Simulation summary

Na2O3P in C2/m, No. 12
functional: HSE06
magnetic moment: 0.0 μ_B/atom

CGeTi3 in Cmcm, No. 63
functional: r2SCAN
magnetic moment: 0.0 μ_B/atom

HNi4 in Pm-3m, No. 221
functional: r2SCAN
magnetic moment: 0.5 μ_B/atom

Ag2GaAlTe4 in I-4
functional: HSE06+D3
magnetic moment: 0.0 μ_B/atom

LuOPZn in R-3m, No. 166
functional: r2SCAN
magnetic moment: 0.0 μ_B/atom

Zn2GeSiN4 in P21
functional: r2SCAN
magnetic moment: 0.0 μ_B/atom

AsSe4Te in C2/m, No. 12
functional: r²SCAN+D4
magnetic moment: 0.0 μ_B/atom

B4O11Sc2Sr2 in P-1, No. 2
functional: r2SCAN
magnetic moment: 0.0 μ_B/atom

Li6Ir2Zn in P-3m1
functional: r2SCAN
magnetic moment: 0.0 μ_B/atom

Ag2MgS4Sn in P-42m, No. 111
functional: r2SCAN
magnetic moment: 0.0 μ_B/atom

CrFe14Si in Cmmm, No. 65
functional: r2SCAN
magnetic moment: 2.1 μ_B/atom

Ge2MnNi3 in P63/mmc, No. 194
functional: r2SCAN
magnetic moment: 0.0 μ_B/atom